## Ti7V in P-6m2
PBE results
D(E) averaged from about 0.2 eV below to about 0.2 eV above E_F: 1.377 states/eV per atom

## C40 vanadium disilicide in P6422
PW91 results
D(E) averaged from about 0.2 eV below to about 0.2 eV above E_F: 0.575 states/eV per atom

## Au3CuSn4 in P-3m1, +1.6% [1-100] uniaxial strain
PBEsol results
D(E) averaged from about 0.2 eV below to about 0.2 eV above E_F: 0.346 states/eV per atom
strain-induced change in total energy: 0.789 meV per atom
uniaxial stress (tension positive): 0.730 GPa

## CdSnS3, sheet
PBE+D3 results
D(E) averaged from about 0.2 eV below to about 0.2 eV above E_F: 0.331 states/eV per atom

## PbTi4C3Ge2 in R3m, pressurized to 6 GPa
rev-vdW-DF2 results
D(E) averaged from about 0.2 eV below to about 0.2 eV above E_F: 0.419 states/eV per atom

## LuWAs3 in R-3c
PBE results
D(E) averaged from about 0.2 eV below to about 0.2 eV above E_F: 0.620 states/eV per atom

## ZrCrN2 in P-6m2
r2SCAN results
remark: not the ground state
D(E) averaged from about 0.2 eV below to about 0.2 eV above E_F: 0.330 states/eV per atom
average electron speed at the Fermi level: 4.733 10⁵ m/s
spin polarisation in the vicinity of the Fermi level: 14.92 %
max. atomic spin moment m_s: 3.195 μB

## SnTiC2 in R-3m, -2.4% biaxial strain in the (0001) plane
revPBE results
D(E) averaged from about 0.2 eV below to about 0.2 eV above E_F: 0.241 states/eV per atom
average electron speed at the Fermi level: 5.109 10⁵ m/s
strain-induced change in total energy: 19.99 meV per atom
average of the two in-plane principal stresses (tension taken as positive): -11.27 GPa